{"formula": "(110)-oriented cubic VFeSb surface", "case": "8.1 Å film", "xc": "PBEsol", "remark": "doubtful", "surface energy [J/m²]": 2.12}
{"formula": "(11-20)-oriented rhombohedral NaBiS2 surface", "sg": "R-3m, #166", "case": "8.0 Å film", "xc": "PET-OMat-S (machine-learned potential)", "surface energy [J/m²]": 0.34}
{"formula": "(100)-oriented orthorhombic ZrTiN surface", "sg": "Pmn2_1, #31", "case": "7.8 Å film", "xc": "PBE", "remark": "doubtful: it includes the strain energy of another functional's geometry", "surface energy [J/m²]": 2.38}
{"formula": "(001)-oriented B1 GeC surface", "case": "6.5 Å film", "xc": "PBEsol", "surface energy [J/m²]": 0.93}
{"formula": "(110)-oriented ZB InP surface", "case": "16.6 Å film", "observed": "surface energy = 0.86 J/m² (single crystal, (110) face, indentation bend fracture)", "xc": "PET-OMAD-S (machine-learned potential)", "surface energy [J/m²]": 0.69}
{"formula": "(110)-oriented orthorhombic HInO2 surface", "sg": "Pmn2_1, #31", "case": "13.6 Å film", "xc": "PBE", "surface energy [J/m²]": 0.84}
{"formula": "Au", "sg": "Fm-3m", "case": "(111) surface, 7.1 Å film", "observed": "Au (fcc, Fm-3m): mean surface energy = 1.4 J/m² (solid surface tension)", "xc": "PBE", "remark": "doubtful: it includes the strain energy of another functional's geometry", "surface energy [J/m²]": 0.58}
{"formula": "Li2AuP", "sg": "P63/mmc", "case": "(0001) surface, 3.9 Å film", "xc": "r2SCAN+SOC", "surface energy [J/m²]": 0.44}